| Compound | Space group | Method | Remark | Result |
|---|---|---|---|---|
| Au$_3$Sn$_6$BiSb$_2$ | C2/m | MVS | - | density of states within about 0.4 eV of the Fermi energy 0.410 states/eV per atom |
| TaWAu8 | Cmmm | PBEsol | without LO-TO splitting | maximum zone-center phonon frequency (no LO-TO splitting) 172 cm-1 |